r²SCAN-D4//ωB97X-D3(BJ) run on the gas-phase dissociative electron attachment e⁻ + Et2S2 → CH3CH2SS⁻ + C2H5, parent molecule: diethyl disulfide (remark: not checked against measurements) finished: thermochemical reaction threshold ΔE(0 K) = 0.57 eV
one-shot HSE06 on r²SCAN+rVV10 orbitals and geometries run on a free-standing (111) film of 5 cation layers cut from non-polar orthorhombic (Pbcn) ZrO2, indexed on a 5.0 × 5.6 × 5.2 Å cell, with 4 H2O taken up on each face per 48 Å² cell (remark: the same calculation in r2SCAN+rVV10 missed its lab check; the Pbcn crystal isn't quite a minimum) finished: γ_surf (mean of both faces, relative to the crystal and free H2O at 0 K) = -0.24 J/m^2, ΔE_ads per H2O vs. the bare slab (exothermic if negative) = -1.098 eV
HSE06-D3(BJ)//r²SCAN+rVV10 run on periodic bulk crystal of AlF3 (R-3c), etch reaction AlF3(s) + 3 HI(g) → AlI3(g) + 3 HF(g) (remark: only r2SCAN+rVV10 has a lab check's verdict) finished: net reaction energy per atom removed = 3.70 eV
PBEsol run on P42/nmc tetragonal Hf0.5Zr0.5O2 containing 6.25% lanthanum and 6.25% tantalum on the metal sites, zero external stress, random alloy modelled by one Hf14Zr14La2Ta2O64 SQS (remark: not checked against measurements) finished: mean electronic dielectric constant = 5.39